Computed values

r²SCAN run on SrPdSn3 (I4mm, no. 107), neutral Pd vacancy (VPd), 25-atom cell finished: average outward displacement of the defect's nearest neighbors = -0.154 Å, maximum atomic displacement in the host lattice = 0.219 Å
r²SCAN run on WRuCu2Al6 (Amm2), neutral Ru-on-Al antisite (site 3 of 6), 30-atom cell finished: average outward displacement of the defect's nearest neighbors = -0.007 Å, maximum atomic displacement in the host lattice = 0.224 Å
r²SCAN run on Sr2PdCu4Sb3 (P-4m2, no. 115), neutral antisite Pd on the Cu sublattice (PdCu) (site 2 of 3), 30-atom cell finished: average outward displacement of the defect's nearest neighbors = 0.041 Å, maximum atomic displacement in the host lattice = 0.046 Å
r²SCAN run on Fe5Co2Ni (Pm, no. 6), neutral Fe vacancy (VFe) (next to 6 Fe and 2 Ni), 32-atom cell finished: average outward displacement of the defect's nearest neighbors = -0.088 Å, maximum atomic displacement in the host lattice = 0.160 Å
r²SCAN run on Sr3TiFe2O9 (P-3m1), neutral O vacancy (next to 1 Fe and 1 Ti), 45-atom cell finished: average outward displacement of the defect's nearest neighbors = 0.117 Å, maximum atomic displacement in the host lattice = 0.319 Å
r²SCAN run on ordered Ta3W0.5Mo0.5 (I4/mmm, no. 139), neutral Mo vacancy (VMo), 32-atom cell finished: average outward displacement of the defect's nearest neighbors = -0.015 Å, maximum atomic displacement in the host lattice = 0.033 Å
r²SCAN run on Ag2In (P-6m2, no. 187), neutral Ag vacancy (VAg) (site 3 of 4), 48-atom cell finished: average outward displacement of the defect's nearest neighbors = -0.035 Å, maximum atomic displacement in the host lattice = 0.075 Å
r²SCAN run on Ti4P3 (I-43d, no. 220), neutral P vacancy (VP), 28-atom cell finished: average outward displacement of the defect's nearest neighbors = 0.076 Å, maximum atomic displacement in the host lattice = 0.121 Å
r²SCAN run on Ba4ScBi3O12 (Im-3m), neutral O vacancy (next to 2 Bi), 40-atom cell finished: average outward displacement of the defect's nearest neighbors = -0.068 Å, maximum atomic displacement in the host lattice = 0.133 Å
r²SCAN run on Sc4AgZn2Al (R-3m), neutral Zn vacancy, 32-atom cell finished: average outward displacement of the defect's nearest neighbors = -0.017 Å, maximum atomic displacement in the host lattice = 0.103 Å
PBEsol run on NdFe4P12 (Im-3, no. 204), neutral Fe vacancy (VFe), 34-atom cell finished: average outward displacement of the defect's nearest neighbors = -0.002 Å, maximum atomic displacement in the host lattice = 0.026 Å
r²SCAN run on B4PAsSb2 (R3m, no. 160), neutral B vacancy (VB) (next to 3 P and 1 Sb), 32-atom cell finished: average outward displacement of the defect's nearest neighbors = 0.057 Å, maximum atomic displacement in the host lattice = 0.200 Å
r²SCAN run on In6Al7 (R-3m, no. 166), neutral Al vacancy (VAl) (12-fold site), 26-atom cell finished: average outward displacement of the defect's nearest neighbors = -0.051 Å, maximum atomic displacement in the host lattice = 0.387 Å
r²SCAN run on Rb2SiH5F (I4mm, no. 107), neutral Rb vacancy (VRb), 36-atom cell finished: average outward displacement of the defect's nearest neighbors = 0.109 Å, maximum atomic displacement in the host lattice = 0.197 Å
r²SCAN run on BaTi4O6 (P4/mmm, no. 123), neutral Ti vacancy (VTi) (4-fold site), 33-atom cell finished: average outward displacement of the defect's nearest neighbors = 0.135 Å, maximum atomic displacement in the host lattice = 0.215 Å
r²SCAN run on ScCoCuSn (F-43m, no. 216), neutral Sc vacancy (VSc), 32-atom cell finished: average outward displacement of the defect's nearest neighbors = -0.565 Å, maximum atomic displacement in the host lattice = 1.131 Å
r²SCAN run on CsPd2F5 (C2/c), neutral F vacancy (site 1 of 2), 32-atom cell finished: average outward displacement of the defect's nearest neighbors = -0.117 Å, maximum atomic displacement in the host lattice = 0.703 Å
r²SCAN+rVV10 run on ZrTaMo2S8 (P-6m2, no. 187), neutral Mo vacancy (VMo), 36-atom cell finished: average outward displacement of the defect's nearest neighbors = 0.076 Å, maximum atomic displacement in the host lattice = 0.344 Å
HSE06 run on BaAu2O2 (I4_1/amd, no. 141), neutral O vacancy (VO), 30-atom cell finished: average outward displacement of the defect's nearest neighbors = -0.179 Å, maximum atomic displacement in the host lattice = 0.316 Å
r²SCAN run on Y2CuSe (R-3m, no. 166), neutral Cu vacancy (VCu), 28-atom cell finished: average outward displacement of the defect's nearest neighbors = 0.002 Å, maximum atomic displacement in the host lattice = 0.081 Å
r²SCAN run on Ca2AsI (R-3m), neutral Ca vacancy, 28-atom cell finished: average outward displacement of the defect's nearest neighbors = 0.018 Å, maximum atomic displacement in the host lattice = 0.088 Å
r²SCAN run on MgZn6O7 (R3m), neutral Zn vacancy (site 3 of 6), 42-atom cell finished: average outward displacement of the defect's nearest neighbors = 0.253 Å, maximum atomic displacement in the host lattice = 0.281 Å
r²SCAN run on ScAuGa (P6_3/mmc, no. 194), neutral antisite Au on the Ga sublattice (AuGa), 36-atom cell finished: average outward displacement of the defect's nearest neighbors = 0.145 Å, maximum atomic displacement in the host lattice = 0.203 Å
r²SCAN+rVV10 run on W3Se2Te4 (P-6m2, no. 187), neutral W vacancy (VW) (next to 6 Te), 36-atom cell finished: average outward displacement of the defect's nearest neighbors = -0.064 Å, maximum atomic displacement in the host lattice = 0.351 Å